DFT results

W (space group Im-3m, cubic), H–vacancy complex, hydrogen with 5 W in its first coordination shell
functional: DFT (r2SCAN)
Bader charge of H: -0.39 e
Bader volume of H: 4.9 Å³

amorphous phase of In-Ga-Zn-O with 2:3:1 cation stoichiometry, O atom (bonded to 2 In and 2 Zn; 3.78 Å from the defect) at an O vacancy (charge 0; the missing O was bonded to 2 In, 1 Ga and 1 Zn; nearest metals Ga at 1.6 Å, In at 1.7 Å, Zn at 2.1 Å, In at 2.5 Å and In at 3.5 Å)
functional: LAK on r2SCAN geometries
remark: such values missed their lab check; a learned potential made the glass
quadrupole coupling C_Q of ¹⁷O: -1.65 MHz

baddeleyite-type HfO2, point defect Cd_Hf, net magnetization 2 μB (q = +2), 1 μB (q = +1)
functional: HISS
remark: the same atoms are lower as another defect; such values missed their lab check
vertical emission energy if radiative (electron capture at charge +2): 4.39 eV

Ag (space group Fm-3m, cubic), unsupported Ø 0.47 nm nanowire with [111] axial orientation, made, temperature 300 K, axial current flow, 7 atoms in the 1D unit cell
functional: DFT (r2SCAN)
remark: not checked against measurements; magnetic here, unlike the bulk, perhaps spuriously; another spin state competes; very sensitive to the Fermi level
ballistic conductance (Fermi level shifted by -0.2 eV): 1.40 G₀
ballistic conductance (Fermi level shifted by -0.1 eV): 1.73 G₀
ballistic conductance (Fermi level shifted by +0.1 eV): 1.01 G₀
ballistic conductance (Fermi level shifted by +0.2 eV): 1.13 G₀

amorphous Al2O3 with 7.2 OH/nm², reaction [C4H11O3Si]* + Mo(CO)6 → [C4H11O3Si]Mo(CO)5* + CO at a full inhibitor layer of butyltrihydroxysilane (bound by Si(nBu)(OH)3 + OH* → SiC4H11O3* + H2O; 3.6 per nm²), less one molecule per cell,, A = 1.11 nm², P = 10 Pa
functional: transition-state theory on optB88-vdW//r2SCAN+rVV10
remark: not checked against measurements; one patch of a glass that a learned potential made; the reference layer relaxed to a lower form; the slab has a lower form; with estimated vibrations
Arrhenius activation energy of the reaction from the adsorbed state (250 °C): 1.35 eV
log10 of the rate constant of the reaction from the adsorbed state in s⁻¹ (250 °C): -0.4
log10 of the reverse rate constant in s⁻¹ (250 °C): 7.4
log10 of the reaction probability per collision (250 °C): -9.0

gaseous RuCp(dmpd)⁻, doublet, rearranged, anion of: (cyclopentadienyl)(2,4-dimethylpentadienyl)ruthenium
functional: ωB97X-D3(BJ)
remark: the ion is at best metastable
Hirshfeld charge on the Ru atom: 0.26 e
Hirshfeld spin population on the Ru atom: 0.70

N2H4* dissociation to NH2NH* and H* on Ir(111) with 1.9 preadsorbed methylcyclopentadienyl groups per nm², in-plane cell area 1.61 nm²
functional: rev-vdW-DF2
remark: not checked against measurements
reaction energy (each species adsorbed separately): -0.22 eV

cyclo[CH(SiI)CHCHCHCH](a) → cyclo[CH(Si)CHCHCHCH](a) + I(a) step on a TaSi2(10-12) slab with Si termination
functional: harmonic transition-state theory on rev-vdW-DF2
remark: this method missed its lab check on barriers; the surface itself rearranges; the barrier may be too low, as DFT didn't follow the whole path
log10 of the backward rate constant in s⁻¹ (300 °C, per site at unit coverages): 5.4

Re2SbO6 (space group C2/c, monoclinic), r2SCAN-optimized geometry with lattice parameters b < c < a
functional: PBEsol + Boltzmann transport with a constant mean free path
remark: the same calculation in r2SCAN missed its lab check; so anisotropic that a polycrystal's value can lie far from the mean
ordinary weak-field Hall coefficient at 295 K (negative if electron-like) (averaged over directions): -6.81 ×10⁻¹⁰ m³/C

an isolated pair of neutral Te and Cs atoms, lowest electronic state found, spin-unrestricted
functional: scalar-relativistic LDA
remark: unlike r2SCAN's
net number of unpaired spins (0.6 Å apart): 3

AbbA CaB stacking configuration of the parallel HfSe2-on-GaSe bilayer, anion positions in capital letters, lowest plane first, strained to remove the lattice mismatch
functional: rev-vdW-DF2
remark: not checked against measurements
electrostatic potential step (vacuum above minus below): 40.5 mV
interlayer shear mode of rigid layers: 10.6 cm-1
interlayer breathing mode of rigid layers: 25.0 cm-1

one Fe atom on free-standing monolayer 1H-TaS2 with two S vacancies, one in each face and as close as they can be
functional: r2SCAN+rVV10 on rev-vdW-DF2 geometries
remark: this method missed its lab check; noisy, as this method makes the sheet falsely magnetic
binding energy (at its deepest site, against the free atom, positive if bound): 4.11 eV
energy relative to the free atom (at the transition state for passing through): -2.51 eV
energy relative to an adatom on the pristine sheet (at its deepest site): -0.15 eV
energy relative to an adatom on the pristine sheet (at the transition state for passing through): 1.45 eV

an adlayer of Al(CH3) on Al-terminated RuAl(100), 1.07 nm² cell
functional: rev-vdW-DF2
remark: at best metastable in rev-vdW-DF2
work function (11.2 per nm²): 4.48 eV

the gas-phase reaction Al(CH3CH(CH2)CH3)3 → AlH(CH3CH(CH2)CH3)2 + CH3C(CH2)CH3
functional: transition-state theory on PBE0-D3(BJ) with Lindemann falloff
remark: the same calculation in ωB97M-V missed its lab check on main-group rates; the saddle lies below the separated products
log10 of the rate constant in s⁻¹ (300 °C, in 100 Pa of N2): 4.3

pair of neutral Al and Au atoms in vacuum, lowest-lying state found, measured from the free-atom dissociation limit
functional: scalar-relativistic r2SCAN
remark: not checked against measurements
interaction energy (0.25 Å apart): 9633.0 eV
interaction energy (0.3 Å apart): 6171.7 eV
interaction energy (0.35 Å apart): 4156.2 eV
interaction energy (0.4 Å apart): 2901.1 eV
interaction energy (0.45 Å apart): 2069.3 eV
interaction energy (0.5 Å apart): 1500.9 eV

random zinc-blende Ga0.5Al0.5P alloy
functional: DFT (r2SCAN)
lattice constant a: 5.466 Å
mean Al-P bond length: 2.368 Å
mean Ga-P bond length: 2.366 Å